Computed values

According to DFT (PBEsol), Ca3Se2Te (P-3m1, No. 164) has an ε(0) of 12.5.
According to DFT (PBEsol), Hf2O8SiSn (Cmm2, No. 35) (remark: doubtful: two programs disagree under PBEsol) has an ε(0) of 29.8.
At the r2SCAN+D3(BJ)-ATM level, HfO3Zn (R3c, No. 161) shows an ε(0) of 26.7.
According to r2SCAN meta-GGA, tetragonal silicon disulfide (applied [110]–[001] shear of +2.25%) has an ε(0) of 7.1.